Simulation summary

According to PBEsol ΔSCF on r²SCAN geometries, the Ga_i–P_N center in wurtzite gallium mononitride (charge +1, atom: P with 5 Ga at 2.24 to 2.32 Å, part of the defect) (remark: such values missed their lab check, which had only other elements) has a P 2p core-level shift with respect to P_Ga in the +2 charge state of -4.83 eV.
According to B3LYP-D4/C-PCM with no outer waters, [CoF(OH)(H2O)4]⁺ in aqueous solution (octahedral coordination, spin singlet) has a bond length r(O-H) at the H bearing the most positive charge of 0.974 Å, a zero-point vibrational energy of 310.6 kJ/mol and a CN of Co of 6.
At the r²SCAN level, an O vacancy near the interface of amorphous Al2O3 on amorphous In3GaZn2O8 (0.6 Å into the amorphous In3GaZn2O8 from interface 2, total charge +2, reaction: H in the O vacancy + H on a nearby anion → the vacancy + H2) (remark: one path at one site in one model; the end was held apart, and is no minimum; a doubtful saddle; no saddle lies above both ends; the reactants have a lower arrangement; only H's modes are counted; not checked against measurements) shows a zero-point energy correction to the forward activation energy, with hydrogen of -0.097 eV, a zero-point vibrational energy (ZPVE) correction to the forward barrier height, deuterium case of -0.069 eV, a ΔE_ZPE,rev (H) of 0.000 eV, a zero-point energy correction to the reverse barrier for deuterium of 0.000 eV, a zero-point energy correction to the reaction energy, with hydrogen of -0.097 eV and a reaction-energy shift from zero-point motion for ²H of -0.069 eV.
At the r²SCAN level, a free-standing 0.75 nm thick (100) film of RuAl (Pm-3m) (5 atomic layers, both faces Al-terminated, with 5.6 O atoms/nm² adsorbed in an ordered layer on the top face) shows a perpendicular offset Δz of O above the highest-lying atom of the film of 0.88 Å and a shortest O–Al adsorbate–substrate distance of 1.83 Å.
According to r²SCAN+rVV10, an O dangling bond with two Al back bonds close to the interface of amorphous Al2O3 on monolayer MoS2 (at a depth of 1.7 Å in amorphous Al2O3 from interface 1) (remark: one site in one model; shallow levels aren't counted) has a charge state of lowest formation energy for E_F from E_v to E_c of monolayer MoS2 of -1 e.
According to ωB97M-V//ωB97X-D3(BJ), the gas-phase dissociative electron attachment e⁻ + LaCl2(OiPr) → LaCl(OiPr) + Cl⁻ (remark: not checked against measurements) has a 0 K thermochemical threshold energy of 1.79 eV.
According to RPBE//r²SCAN+rVV10, the reaction SiHCl3(g) → SiHCl2* + Cl* (dissociative adsorption; SiHCl2 goes to the Ge atom and Cl to the Si atom) at the two atoms of one dimer (bare Ge and bare Si) on Ge(001)-(2×1) with all other surface sites capped by H (2.56 nm² surface cell) (remark: not checked against measurements) has an adsorption energy before reaction (negative if bound) of 0.38 eV and an E(product) − E(separated reactants) of -1.12 eV.
At the PBEsol (partly with r²SCAN force constants) + T-matrix and Boltzmann transport level, the point defect Hf_C in C (carbon) (Fd-3m) (neutral charge state, defect density 1×10²⁰ cm⁻³) (remark: the same calculation in r2SCAN missed its lab check; from a small supercell, whose images affect the defect strongly) shows a lattice thermal conductivity at room temperature with a boundary scattering length of 20 nm of 60.0 W/m-K, a lattice thermal conductivity at room temperature with a boundary scattering length of 100 nm of 148 W/m-K and a lattice thermal conductivity at room temperature with a boundary scattering length of 1000 nm of 246 W/m-K.
At the scalar-relativistic LDA level, an isolated pair of neutral Li and Lu atoms (lowest electronic state found, relative to the separate atoms) (remark: not checked against measurements) shows a potential energy of interaction with the atoms 0.4 Å apart of 669.1 eV, a potential energy of interaction with the atoms 0.45 Å apart of 479.1 eV, a potential energy of interaction with the atoms 0.5 Å apart of 349.3 eV, a potential energy of interaction with the atoms 0.6 Å apart of 196.2 eV, a potential energy of interaction with the atoms 0.7 Å apart of 118.0 eV and a potential energy of interaction with the atoms 0.8 Å apart of 74.30 eV.
At the GGA-PBEsol level, ZrN (zirconium(III) nitride) (Fm-3m) (pure shear stress on the (001) plane in the [110] direction) (remark: not checked against measurements) shows an engineering shear strain γ at the ideal shear strength of 31.5 %.
According to r²SCAN+rVV10, an O atom (bonded to C; one of 6 alike) of gaseous hexacarbonylchromium (Cr(CO)6) (isolated, in vacuum) has a length of the O–C bond of 1.14 Å.
According to rev-vdW-DF2, MeSH adsorbed on W(110), with half a layer of O in threefold hollows (2×1) (molecular adsorption, coverage 0.88 nm⁻²) (remark: not checked against measurements; at best metastable, as a reacted form is lower in r2SCAN+rVV10) has a ΔE_ads (negative means binding) of -1.01 eV.
According to r²SCAN+rVV10//rev-vdW-DF2, the loss of one H atom from adsorbed CH2NH to the Ru(10-11) surface, leaving CHNH* and H* (remark: the same calculation in rev-vdW-DF2 missed its lab check) has a reaction barrier measured from the adsorbed reactant of 0.11 eV and a TS energy vs. gas-phase reactant of -2.59 eV.
At the r²SCAN+rVV10 level, Gd,Ga-codoped polar orthorhombic (Pca2_1) Hf0.5Zr0.5O2 with Gd on 3.12% and Ga on 3.12% of the cation sites and compensating vacancies on 1.56% of the O sites (fully relaxed, single Hf15Zr15GdGaO63 SQS) shows a density of 8.146 g/cm^3 and an effective infrared-active mode frequency of 295 cm⁻¹.
At the transition-state theory on rev-vdW-DF2//r²SCAN+rVV10 (no better than guessing on published processes) level, the initial uptake of tricarbonyl(trimethylenemethane)ruthenium after the inhibitor bis(dimethylamino)dimethylsilane (100 Pa; a layer with a one-molecule gap in each cell wherever it stays) on bare Ru(0001) versus amorphous Si3N4 with 4.3 NH2 and 4.3 NH per nm² (precursor at 10 Pa) (remark: this method missed its lab check on sticking probabilities; first steps on ideal surfaces, not a film's selectivity; one patch of a glass that a learned potential made; the limits are for a further step that takes 1 s or no time; the slab has a lower form; this approach missed its lab check on selectivity; uptake on Ru(0001) may be too high) shows a lower limit of log10 r_uptake(Ru(0001)) − log10 r_uptake(Si3N4) at 150 °C of 10.0, a lower limit of log10 r_uptake(Ru(0001)) − log10 r_uptake(Si3N4) at 250 °C of 8.9, a lower limit of log10 r_uptake(Ru(0001)) − log10 r_uptake(Si3N4) at 350 °C of 8.2, an upper estimate of log10 of the uptake rate on Ru(0001) relative to Si3N4 at 150 °C of 15.1, an upper estimate of log10 of the uptake rate on Ru(0001) relative to Si3N4 at 250 °C of 14.4 and an upper estimate of log10 of the uptake rate on Ru(0001) relative to Si3N4 at 350 °C of 12.8.
According to r²SCAN, Ti segregant at the Ta-terminated Cu(111)/WC-type TaN(0001) coincidence interface (most stable site, solute coverage 1 atom per 0.66 nm², 4:3 coincidence cell, 30° rotation, TaN strained -0.6% and -0.6%) (remark: an idealized interface, with no sites tried inside the TaN) has a nearest Cu neighbor distance of the Ti solute of 2.44 Å, a nearest Ta neighbor distance of the Ti solute of 2.59 Å, a q_Bader of the Ti solute of 1.24 e, a local magnetic moment of the Ti solute from Hirshfeld analysis of 0.45 μ_B and a Voronoi volume of the Ti solute of 13.3 Å3.
According to GGA-PBEsol, polar orthorhombic (Pca21) HfO2 with Nd on 6.25% of the cation sites and compensating vacancies on 1.56% of the O sites ((111) film at 0% biaxial strain, one quasi-random Hf30Nd2O63 cell, single domain, axis 1 the long one and 3 along the polarization as counted from fluorite) (remark: not checked against measurements) has an effective d33 of a film clamped by its substrate, along the film normal of -2.44 pm/V.
At the r²SCAN level, P42/nmc-phase Hf0.5Zr0.5O2 whose cation sites are 3.12% Zn and whose O sites are 1.56% vacant, the vacancies compensating the dopant (0% biaxial strain relative to the polar phase's (001) plane, lowest-energy orientation for this phase, one Zr16Hf15ZnO63 SQS cell) (remark: not checked against measurements; the tetragonal cell is distorted, and is tetragonal only on average) shows an average high-frequency dielectric constant ε_∞ of 4.83.
According to ωB97M-V/SMD//B3LYP-D4, the aqueous cleavage of the Si-N bond of Si(OPO(OH)2)(OH)2-NHSiH3 (a cluster model of nitride in phosphoric acid) by OH⁻ (3 further explicit waters, etchant at 1 mol/L, associative path) (remark: this method missed its lab check; ωB97M-V's Si-N barriers are far below those from measured etch rates) has a Gibbs free energy barrier at 25 °C (largest rise from the reactants or any preceding minimum) of 57.6 kJ/mol and a log₁₀(k_TST/s⁻¹) per bond (25 °C, [etchant] = 1 M) of 2.7.
According to GGA-PBEsol, Si-for-Ni substitution at the (111) twin boundary of MnP-structure NiSi (0.88 solutes per nm² of boundary) (remark: not checked against measurements) has a segregation energy at the most favorable site relative to the corresponding bulk NiSi site, negative if segregating of -1.43 eV.
At the r²SCAN on r²SCAN+rVV10 geometries level, N dopant on the O site at the 180° (010) domain wall in orthorhombic Pca2_1 Hf0.5Zr0.5O2 (X_2^- mode changes sign across the DW, polar layers unshifted (locally Pbca), [001] layered cation ordering, q = -1, O_4c site at (0.25, 0.25, 0.25) in the nonpolar reference cell, 1 defect/53 Å² of DW, DW motion by O shifts across the cation plane) (remark: not checked against measurements) shows a pristine-wall migration barrier for the same area of wall of 0.774 eV.
According to ωB97M-V//ωB97X-D3(BJ), the gas-phase reaction Hf(CH3O)3Cp + Si(OH)(NH2)3 → Hf(OSi(NH2)3)(CH3O)2Cp + CH3OH (second reactant: a molecular model of a silanol on nitride; surface modeled: silicon nitride) (remark: not checked against measurements) has a ΔH_rxn at 298 K of -22.5 kJ/mol, a reaction free energy ΔG at 100 °C and 1 bar of -8.2 kJ/mol, a reaction free energy ΔG at 200 °C and 1 bar of -4.1 kJ/mol, a reaction free energy ΔG at 300 °C and 1 bar of 0.1 kJ/mol and a reaction free energy ΔG at 400 °C and 1 bar of 4.4 kJ/mol.
According to HISS, O-deficient site (V_O) with added N close to the a-HfO2/a-InGaZn4O7 interface (at a depth of 0.9 Å in amorphous InGaZn4O7 from interface 2) (remark: one site in one model; a metastable level in HSE06; includes a wider rearrangement of the stack; the same calculation in HSE06 missed its lab check) has an E_t − E_v (+3/+2), a-InGaZn4O7 of 2.35 eV.
According to ωB97X-D3(BJ), gaseous MoH(SiH(OSiH3)2)Cp2 has a dipole moment μ of 4.33 D.